Computed values

formula & method & remark & E_th (thermochemical, 0 K) [eV] \\
\hline
gas-phase electron-impact dissociative ionization SnH(CF₃) + e⁻ → CF₃⁺ + SnH + 2e⁻ & ωB97M-V//ωB97X-D3(BJ) & not checked against measurements & 11.31 \\
the gas-phase ion-pair formation e⁻ + RhMeCl → RhCl⁻ + CH3⁺ + e⁻ & ωB97M-V//ωB97X-D3(BJ) & not checked against measurements; spin-contaminated & 10.28 \\
reaction WF(NH₂)(g) + e⁻ → W(NH₂)⁺(g) + F⁻(g) + e⁻ & B2GP-PLYP-D3(BJ)//ωB97X-D3(BJ) & not checked against measurements; a ground state's spin is unsure & 9.60 \\
gas-phase dissociative ionization e⁻ + AsMe2(NCO) → AsMe(NCO)⁺ + CH3 + 2 e⁻ & ωB97M-V//ωB97X-D3(BJ) & not checked against measurements & 10.62 \\
gas-phase electron-impact dissociative ionization MoCl₄(NH₂) + e⁻ → Cl⁺ + MoCl₃(NH₂) + 2e⁻ & ωB97M-V//ωB97X-D3(BJ) & not checked against measurements & 15.32 \\
the gas-phase ion-pair formation e⁻ + SiFClI2 → SiFClI⁺ + I⁻ + e⁻ & PBE0-D3(BJ)//ωB97X-D3(BJ) & not checked against measurements & 8.00 \\
CF₂Br + I⁻ channel of DEA to gaseous CF₂BrI & r2SCAN-D4//ωB97X-D3(BJ) & not checked against measurements & -1.07 \\
the gas-phase dissociative electron attachment e⁻ + ZrClBr3 → ZrClBr2 + Br⁻ & PBE0-D3(BJ)//ωB97X-D3(BJ) & not checked against measurements & 0.94 \\